Computed values

formula & symmetry & method & theoretical E$_{gap}$ [eV] \\
\hline
SrY$_4$Se$_5$ & R$\bar{3}$m & vdW-DF3-opt2 & 0.00 \\